{"formula": "PtFe6MnN2", "sg": "P4/mmm, no. 123", "xc": "r2SCAN meta-GGA", "lattice mismatch strain on Si(001) (best symmetry-preserving match) [%]": 0.4, "area of the smallest cell lattice-matched to silicon (001) to within 2% [Å²]": 15, "misfit strain for the best simple symmetry-preserving match to Si(001) [%]": 0.4, "in-plane strain for the best simple epitaxial match to the silicon (001) substrate [%]": 0.4}
{"formula": "AlSr3O4F", "sg": "I4/mcm, no. 140", "xc": "r2SCAN meta-GGA", "lattice mismatch strain on Si(001) (best symmetry-preserving match) [%]": 14.0, "area of the smallest cell lattice-matched to silicon (001) to within 2% [Å²]": 237, "misfit strain for the best simple symmetry-preserving match to Si(001) [%]": 14.0, "in-plane strain for the best simple epitaxial match to the silicon (001) substrate [%]": 14.0}